orthorhombic PbBr2, under 6 GPa pressure / DFT-r2SCAN / bulk modulus B0: 58 GPa
Ga3AlP2Sb2 in Cmm2, +3% uniaxial strain along [001] / DFT-PBEsol / E_strain: 4.966 meV/atom / axial stress under uniaxial loading (tensile positive): 2.301 GPa